Simulation summary

When a surface Pd atom (bonded to 9 Pd, and to Si of the adsorbate; 0.1 Å above the adsorbate-free surface's top heavy atom) beside the adsorbed product of the step SiMe3(NMe2) → SiMe3* + NMe2* on bare Pd(111) (coverage 0.95 per nm²) is calculated with r²SCAN on r²SCAN+rVV10 geometries (remark: the product may have lower forms), the Bader charge on Pd in the ground state is -0.47 e and the final-state Bader charge of Pd, including the core-hole charge is -0.22 e.

We ran DFT-r2SCAN on Pd on Hf's site in monoclinic HfO2 in P21/c (charge 0, atom: Pd with 6 O at 1.96 to 2.16 Å, part of the defect) and found that its ground-state Bader charge of Pd is 1.45 e.

We ran r²SCAN+rVV10 on Pd adatom on free-standing 1L 1H-WSe2 with one top-face Se atom exchanged for O (at the site where it settles coming from above) and found that its Bader charge of Pd is 0.10 e, its μ_Pd (Hirshfeld) is 0.00 Bohr magnetons, its total spin moment of the cell is 0 Bohr magnetons, its shortest Pd–Se interatomic distance is 2.40 Å and its shortest Pd–W interatomic distance is 2.82 Å.

When Pd on Al's site at the antiphase boundary on (112) in NiAl in Pm-3m (with a shift of 1/2[11-1]) is calculated with DFT-r2SCAN, the net atomic charge of Pd from Bader analysis, site nearest the fault plane is -1.37 e, the nearest-neighbour distance of Pd at the site closest to the fault plane is 2.471 Å, the Bader charge of Pd far from the fault is -0.83 e, the Pd nearest-neighbour distance far from the fault plane is 2.593 Å and the relaxation volume Ω_rel in the bulk-like region distant from the fault is 2.2 Å³.